rVV10 predicts that Ge2SSe (P2_1/m, No. 11) (remark: doubtful) has a mean electron effective mass of 0.26 electron masses.